First-principles data

Task: estimate the r²SCAN+rVV10 result for C12H9BrClN3O4 (P-1).
Answer: electron occupation of the 2p subshell per nitrogen atom 3.2, N 2p-band center vs. VBM (occupied states) -6.44 eV, electron occupation of the 4p subshell per bromine atom 5.0, Br 4p-band center vs. VBM (occupied states) -2.49 eV, electron occupation of the 3p subshell per chlorine atom 5.1 and Cl 3p-band center vs. VBM (occupied states) -3.20 eV

Task: estimate the r2SCAN result for LaY2Cu (P4/mmm, No. 123).
Answer: electron occupation of the 5d subshell per lanthanum atom 2.5, normalized first moment of the occupied La 5d projected density of states about EF -0.86 eV, electron occupation of the 4f subshell per lanthanum atom 0.1, normalized first moment of the occupied La 4f projected density of states about EF -0.48 eV, electron occupation of the 4d subshell per yttrium atom 2.1 and normalized first moment of the occupied Y 4d projected density of states about EF -1.46 eV

Q: What does r2SCAN give for Ho2RuB6 (Pbam, No. 55)?
A: The electron occupation of the 5d subshell per holmium atom is 2.0, the normalized first moment of the occupied Ho 5d projected density of states about EF is -4.18 eV, the electron occupation of the 4d subshell per ruthenium atom is 7.0, the normalized first moment of the occupied Ru 4d projected density of states about EF is -3.42 eV, the electron occupation of the 2p subshell per boron atom is 2.5 and the normalized first moment of the occupied B 2p projected density of states about EF is -4.44 eV.

Q: What does r²SCAN+U give for Na2Ni2FeO6 (C2/m, No. 12)?
A: The electron occupation of the 3d subshell per nickel atom is 8.1, the Ni 3d-band center vs. VBM (occupied states) is -3.48 eV, the electron occupation of the 3d subshell per iron atom is 5.6, the Fe 3d-band center vs. VBM (occupied states) is -5.77 eV, the electron occupation of the 2p subshell per oxygen atom is 5.0 and the O 2p-band center vs. VBM (occupied states) is -3.09 eV.

Task: estimate the r2SCAN result for ZnBe3O4 (I-42m, No. 121).
Answer: electron occupation of the 3d subshell per zinc atom 9.9, Zn 3d-band center vs. VBM (occupied states) -4.06 eV, electron occupation of the 2p subshell per oxygen atom 5.1 and O 2p-band center vs. VBM (occupied states) -2.89 eV

Q: What does r²SCAN+rVV10 give for Na4MgSi2Te6 (C2, No. 5)?
A: The electron occupation of the 3p subshell per silicon atom is 2.5, the electron occupation of the 5s subshell per tellurium atom is 1.8, the Te 5s-band center vs. VBM (occupied states) is -10.21 eV, the electron occupation of the 5p subshell per tellurium atom is 4.8 and the Te 5p-band center vs. VBM (occupied states) is -1.57 eV.

Task: estimate the r2SCAN result for K2C5O9N8 (P-1, No. 2).
Answer: electron occupation of the 2p subshell per nitrogen atom 2.6 and N 2p-band center vs. VBM (occupied states) -5.08 eV

Task: estimate the r2SCAN result for Fr2GeB4O9 (C2, No. 5).
Answer: electron occupation of the 2p subshell per oxygen atom 5.0 and O 2p-band center vs. VBM (occupied states) -3.05 eV